DFT results

Crystal  Space group  Case  Functional  Remark  Result
monoclinic In6NP3As2  Cm, #8  neutral N_P defect (site 2 of 3), 36-atom supercell  r²SCAN+D3(BJ)-ATM  -  theoretical HOMO-LUMO gap 0.000 eV
tetragonal ordered Zr3In0.75Ga0.25  P4/mmm, #123  neutral V_Zr defect (site 2 of 5), relative to the pure elements, supercell of 32 atoms  r2SCAN  -  formation energy 1.48 eV
hexagonal AgSrP(11-20) surface  P63/mmc, #194  4.4 Å thick film  HSE06  -  electron affinity χ 2.66 eV
monoclinic SnZnGeO5  C2/c, #15  -  LAK  doubtful  hole effective mass (harmonic mean over directions) 1.606 m_e